Simulation summary

Q: What does r2SCAN on HSE06 geometries give for the carbon-tin pair (C_O–Sn_In) in c-In2O3 (charge 0, spin 1/2, on the In site with 6 O at a mean 2.18 Å, about C1 symmetry, nucleus: In with 5 O at 2.14 to 2.43 Å and 1 C at 2.18 Å, 2.18 Å from the atom with the most spin)?
A: The quadrupole coupling eQVzz/h of ¹¹⁵In is -251 MHz and the net spin on the atom (in its Voronoi cell) is -0.003 electrons.